Simulation summary

- SiGe in P-6m2, neutral Ge vacancy (site 1 of 3), 36-atom cell: PBEsol (remark: doubtful: the moment doesn't fit the electron count, so bands are partly filled on this k-mesh) total spin magnetic moment of the cell 0.665 μB, highest spin magnetic moment among all atomic sites 0.065 μB
- KHgC2N2I in Cmcm, neutral antisite I on the Hg sublattice, 28-atom cell: r²SCAN+rVV10 (remark: doubtful) total spin magnetic moment of the cell 0.110 μB, highest spin magnetic moment among all atomic sites 0.024 μB